Computed values

compound  space group  system  theory  remark  result
TiSi2-type TiGe2  -  r2SCAN-relaxed structure, a < b < c  r2SCAN + spin-orbit coupling  -  ballistic conductance per unit area across the (001) plane 0.473 ×10¹⁵ S/m²; ballistic conductance per unit area across the (100) plane 0.574 ×10¹⁵ S/m²; ballistic conductance per unit area across the (010) plane 0.495 ×10¹⁵ S/m²; ballistic conductance per unit area across the (110) plane 0.553 ×10¹⁵ S/m²; ballistic conductance per unit area across the (101) plane 0.543 ×10¹⁵ S/m²; ballistic conductance per unit area across the (011) plane 0.525 ×10¹⁵ S/m²
PbCdCa  P-62m  geometry optimized at the r²SCAN level  r2SCAN + spin-orbit coupling  -  ballistic conductance per unit area across the (0001) plane 0.110 ×10¹⁵ S/m²; ballistic conductance per unit area across the (10-10) plane 0.141 ×10¹⁵ S/m²; ballistic conductance per unit area across the (11-20) plane 0.139 ×10¹⁵ S/m²; ballistic conductance per unit area across the (10-11) plane 0.127 ×10¹⁵ S/m²
CuTlSe2  I-42d  geometry optimized at the r²SCAN level  LAK  its Fermi surface is small, so slight doping could change this greatly; it has a gap, or nearly one, in some functional, so may be no metal  ballistic conductance per unit area across the (001) plane 0.00254 ×10¹⁵ S/m²; ballistic conductance per unit area across the (100) plane 0.00342 ×10¹⁵ S/m²; ballistic conductance per unit area across the (110) plane 0.00362 ×10¹⁵ S/m²; ballistic conductance per unit area across the (101) plane 0.00340 ×10¹⁵ S/m²; ballistic conductance per unit area across the (111) plane 0.00358 ×10¹⁵ S/m²
Zn5Rb2Sb4  Cmcm  after r2SCAN structural relaxation, unit cell with b < a < c  LAK  without dispersion, so weakly bound layers or chains may lie too far apart; its Fermi surface is small, so slight doping could change this greatly; it has a gap, or nearly one, in some functional, so may be no metal  ballistic conductance per unit area across the (111) plane 0.00501 ×10¹⁵ S/m²
Pt2ScSi  Cmcm  r2SCAN-relaxed structure, a < c < b  r2SCAN  -  ballistic conductance per unit area across the (111) plane 0.417 ×10¹⁵ S/m²
Cu2LiGe  Fm-3m  -  r2SCAN + spin-orbit coupling  not checked against measurements  ballistic conductance per unit area across the (001) plane 0.814 ×10¹⁵ S/m²; ballistic conductance per unit area across the (110) plane 0.793 ×10¹⁵ S/m²; ballistic conductance per unit area across the (111) plane 0.809 ×10¹⁵ S/m²; direction-averaged specific Sharvin conductance 0.804 ×10¹⁵ S/m²
RhNb  P2/m  -  TASK  not checked against measurements; the lattice has imaginary phonons at 295 K in one or more functionals  ballistic conductance per unit area across the (001) plane 0.745 ×10¹⁵ S/m²; ballistic conductance per unit area across the (100) plane 1.02 ×10¹⁵ S/m²; ballistic conductance per unit area across the (010) plane 1.03 ×10¹⁵ S/m²; ballistic conductance per unit area across the (110) plane 1.09 ×10¹⁵ S/m²; ballistic conductance per unit area across the (101) plane 0.885 ×10¹⁵ S/m²; ballistic conductance per unit area across the (011) plane 1.01 ×10¹⁵ S/m²
Heusler SnNi2Li  -  geometry optimized at the r²SCAN level  PBEsol  the lattice has imaginary phonons at 295 K in one or more functionals  ballistic conductance per unit area across the (001) plane 1.02 ×10¹⁵ S/m²; ballistic conductance per unit area across the (110) plane 1.03 ×10¹⁵ S/m²; ballistic conductance per unit area across the (111) plane 1.05 ×10¹⁵ S/m²
La3Li4Ge4  Immm  r2SCAN-relaxed structure, a < b < c  r2SCAN  -  ballistic conductance per unit area across the (001) plane 0.174 ×10¹⁵ S/m²; ballistic conductance per unit area across the (100) plane 0.267 ×10¹⁵ S/m²; ballistic conductance per unit area across the (010) plane 0.135 ×10¹⁵ S/m²; ballistic conductance per unit area across the (110) plane 0.246 ×10¹⁵ S/m²; ballistic conductance per unit area across the (101) plane 0.265 ×10¹⁵ S/m²; ballistic conductance per unit area across the (011) plane 0.162 ×10¹⁵ S/m²
In3Te4  R-3m  geometry optimized at the r²SCAN level  LAK  without dispersion, so weakly bound layers or chains may lie too far apart  ballistic conductance per unit area across the (0001) plane 0.0647 ×10¹⁵ S/m²; ballistic conductance per unit area across the (10-10) plane 0.213 ×10¹⁵ S/m²; ballistic conductance per unit area across the (11-20) plane 0.211 ×10¹⁵ S/m²; ballistic conductance per unit area across the (10-11) plane 0.212 ×10¹⁵ S/m²
IrIn3  Pnma  r2SCAN structure, axes c < a < b  r2SCAN + spin-orbit coupling  -  ballistic conductance per unit area across the (111) plane 0.301 ×10¹⁵ S/m²
PbSc3C  Pm-3m  geometry optimized at the r²SCAN level  LAK  -  ballistic conductance per unit area across the (001) plane 0.401 ×10¹⁵ S/m²; ballistic conductance per unit area across the (110) plane 0.364 ×10¹⁵ S/m²; ballistic conductance per unit area across the (111) plane 0.363 ×10¹⁵ S/m²